Compound; Case; Method; Remark; Co-adsorption energy of both molecules before reaction (negative if bound) [eV]
α-cristobalite SiO2(101) with 2.4 OSiMe3 and 2.4 OH per nm²; etch step (*O)Si(CH3)3 + HF(g) + NH3(g) → *OH + NH3(g) + SiF(CH3)3(g) (HF breaking the last Si-O back bond, with NH3 as the proton's relay), 1.63 nm² cell; rev-vdW-DF2//r2SCAN+rVV10; "not checked against measurements; a proton is already shared or passed in the adsorbed state"; -1.48
β-Si₃N₄(0001) (NH₂: 6.0 nm⁻², NH: 6.0 nm⁻²); etch step (*N)2(*NH)Si(OCH3) + HF(g) + H2O(g) → (*N)2(*NH)SiF + CH3OH(g) + H2O(g) (HF replacing OCH3, with H2O as the proton's relay), 1.50 nm² supercell; r2SCAN+rVV10; "not checked against measurements; a proton is already shared or passed in the adsorbed state"; -1.46